Calculated properties

Formula; Case; Theory; Remark; Result
the aqueous cleavage of the Si-N bond of Si(NH2)(OH)2-NHSiH3 (a cluster model of silicon nitride) by OH⁻; 3 further explicit waters, etchant at 1 mol/L, associative path; ωB97M-V/SMD//B3LYP-D4; this method missed its lab check; "Gibbs energy of the reactant complex relative to the separated reactants (25 °C) 1.3 kJ/mol; Gibbs energy of the first transition state relative to the separated reactants (Si-O forms, 25 °C) 44.7 kJ/mol; Gibbs energy of the first intermediate relative to the separated reactants (adduct, 25 °C) 17.7 kJ/mol; Gibbs energy of the second transition state relative to the separated reactants (H transfer, 25 °C) 37.7 kJ/mol; Gibbs energy of the second intermediate relative to the separated reactants (adduct, 25 °C) 7.6 kJ/mol; Gibbs energy of the third transition state relative to the separated reactants (H transfer, 25 °C) 7.6 kJ/mol"
methylated amorphous SiO2 (a model of SiOCH), with 2.8 Si-CH3 and 1.4 OH per nm², carrying the product of O-H* + Ru(cymene)(chd) → O-Ru(cymene)(chd·H)*; reaction Ru(cymene)(chd·H)* + H2 → Ru(chd·H)(H2)* + cymene (with further changes of bonds), 1.45 nm² cell, gas at 10 Pa; transition-state theory on HSE06-D3(BJ)//r²SCAN+rVV10; "not checked against measurements; a lower path may exist; one patch of a glass that a learned potential made; the slab may have a lower form; with estimated vibrations"; log10 of the rate constant of the reaction from the adsorbed state in s⁻¹ (250 °C) -2.1
the gas-phase reaction MgCpF → MgCp + F; -; PBE0-D3(BJ); -; "Mg-F distance to the leaving ligand in the reactant 1.758 Å; total Wiberg-Mayer bond order to the leaving ligand 0.26; relaxed force constant of the bond that breaks 320 N/m; Bader charge on the leaving ligand in the reactant -0.90 e; electronic dissociation energy to unrelaxed fragments 574 kJ/mol"
gaseous AlCl3(SMe2)⁺; doublet, in loosely held pieces, cation of: trichloro(dimethyl sulfide)aluminium; ωB97X-D3(BJ); -; "Hirshfeld charge on the Al atom 0.58 e; least positive Hirshfeld charge on one Cl atom -0.15 e; most positive Hirshfeld charge on one Cl atom -0.12 e; Hirshfeld spin population on the Al atom 0.01; lowest Hirshfeld spin population on one Cl atom 0.00; highest Hirshfeld spin population on one Cl atom 0.11"
N dangling bond (backed by two Si) with added H near the interface of SiO2 on Si3N4; 0.4 Å from interface 1 on the amorphous Si₃N₄ side; DFT-r2SCAN; "one site in one model; a lower structure may be missing; not checked against measurements"; passivation reaction energy (negative if exothermic) exchanging atoms with H2 molecules (Fermi level at mid-gap of amorphous Si3N4) -1.07 eV
an isolated pair of neutral Ag and La atoms; lowest electronic state found, head-on collision, by centre-of-mass energy; scalar-relativistic LDA; not checked against measurements; "distance of closest approach (at 1 eV) 2.007 Å; distance of closest approach (at 3 eV) 1.901 Å; distance of closest approach (at 10 eV) 1.703 Å; distance of closest approach (at 30 eV) 1.475 Å; distance of closest approach (at 100 eV) 1.208 Å; distance of closest approach (at 300 eV) 0.976 Å"
amorphous InGaZnO_x (In/Ga/Zn molar ratio 1/1/4); "Zn atom (bonded to 4 O; 3.92 Å from the defect) at an O vacancy holding two H (charge +2; as one H on metal and a hydroxyl; the missing O was bonded to 4 Zn; nearest metals Zn at 2.0 Å, Zn at 2.3 Å, Zn at 2.3 Å, Zn at 2.3 Å and Zn at 3.5 Å)"; HSE06 on r²SCAN geometries; "such values missed their lab check; a learned potential made the glass"; quadrupole coupling C_Q of ⁶⁷Zn -16.8 MHz
amorphous Al2O3 with 7.2 F per nm²; "surface Al atom (bonded to F and 4 O, and to Br of the adsorbate; 1.8 Å below the adsorbate-free surface's top heavy atom) beside intact adsorbed HBr, coverage 0.90 per nm²"; PBEsol ΔSCF on r²SCAN+rVV10 geometries; "its lab check passed, but had no case like this; one small patch, and a learned potential made the glass; the surface is metastable, as it has a lower form; a bond of the surface opens"; core-level Al 2p3/2 binding-energy shift (relative to the substrate's own line) 0.58 eV
amorphous InGaZnO_x (In/Ga/Zn molar ratio 2/2/1); In atom (bonded to 6 O at 2.09 to 2.32 Å), non-defective cell, melt-quench realization 5; LAK on r²SCAN geometries; "such values missed their lab check, which had only other elements; a learned potential made the glass; the sign means little, as η is near 1"; quadrupole coupling C_Q of ¹¹⁵In 136 MHz
a-In-Ga-Zn-O (In:Ga:Zn = 3:2:1) containing an O_i defect; incorporated as peroxide when the defect charge is 0, one O forming bonds of 2.10 and 2.12 Å to In, the other of 2.18 Å to Zn and 2.21 Å to In, Fermi level at the CB minimum, chemical potential set by ½O₂; DD-PBE0; "a learned potential made the glass; not checked against measurements, and a related check on crystals missed; one site in one model"; "formation energy (charge 0) 0.80 eV; formation energy (charge -2) -1.57 eV"
rutile SnO₂; tungsten replacing tin, charge +2, atom: Sn with 6 O at 2.03 to 2.18 Å, 3.2 Å from the defect; r²SCAN ΔSCF; such values missed their lab check, which had only other elements; "core-level Sn 3d binding-energy shift (relative to the perfect crystal) 1.00 eV; initial-state part of the Sn 3d shift (relative to the perfect crystal) 1.07 eV; final-state (screening) part of the Sn 3d shift (relative to the perfect crystal) -0.07 eV"
clean strained-Si (001) surface (2×1, +3.0% in-plane strain); reaction P (adatom) + Si (top layer) → P (top layer) + Si (adatom) (incorporation of an adatom), periodic surface cell, 2.51 nm²; HSE06-D3(BJ)//r²SCAN+rVV10; "not checked against measurements; a bare dimer is flat rather than buckled in some state; its electronic state is in doubt; on this stretched face a flat dimer may be lower"; incorporation energy (negative if favourable) -0.26 eV